Simulation summary

| formula | functional | remark | result |
|---|---|---|---|
| Bi adatom on Fe(100) | r²SCAN+rVV10 | this method missed its lab check on barriers | adatom migration barrier for hopping in the most favourable direction 1.008 eV; energy barrier for the exchange mechanism with a surface atom 1.461 eV |
| a single Ta adatom on Mo(110) under 1.5% of biaxial tension | RPBE | not checked against measurements | adatom migration barrier for hopping in the most favourable direction 0.529 eV |